Simulation summary

## an extra Rh atom in amorphous SiOₓ with x = 1.75, charge +1, Fermi level at mid-gap, mean over cells' lowest sites
PBEsol on r2SCAN geometries results
remark: not checked against measurements; the glass is a bond-switching model
solution energy (against bulk Rh): 2.77 eV
solution energy (against a free Rh atom): -3.90 eV

## molybdenum phosphide [P-6m2], osmium dopant on a molybdenum site
r2SCAN results
remark: not checked against measurements
solution energy (against bulk Os and bulk Mo): 1.48 eV

## Au interstitial in a-La2O3, total charge +3, EF halfway between the band edges, sample mean over cells with the metal at each cell's lowest-energy site
r2SCAN+rVV10 on r2SCAN geometries results
remark: not checked against measurements; a learned potential made the glass; the glass settled further in some cells
solution energy (against bulk Au): 3.46 eV
solution energy (against a free Au atom): -0.36 eV

## ditantalum nitride [P-31m], sulfur in an interstitial position, energetically most favorable site, gaseous S2 as the S reservoir
RPBE on rescaled r2SCAN geometries results
remark: not checked against measurements; the lowest interstitial has a host atom off its site, which may take a high barrier to reach; in the undisturbed crystal it would dissolve less, bind to vacancies more strongly and perhaps move faster
solution energy (without zero-point energy): 2.45 eV
solution energy (with zero-point energy from r2SCAN): 2.51 eV